Simulation summary

- K2PdAs2 [Cmcm], electrons: r2SCAN + spin-orbit coupling (remark: The undoped crystal's own electrons and holes change the coefficient by 10 μV/K or more up to 10¹⁸ per cm³ at 600 K and up to 10¹⁹ at 900 K, and the second set's often at heavier doping and lower temperature too. Those values hang on the gap, and on giving electrons and holes the same relaxation time. r2SCAN usually makes a gap too narrow. HSE06 gives these bands a gap of 1.53 eV) Seebeck coefficient α for a doping density of 1e+18/cm³ at 300 K -672 μV/K, Seebeck coefficient α for a doping density of 1e+19/cm³ at 300 K -474 μV/K, Seebeck coefficient α for a doping density of 1e+20/cm³ at 300 K -278 μV/K, Seebeck coefficient α for a doping density of 1e+21/cm³ at 300 K -91 μV/K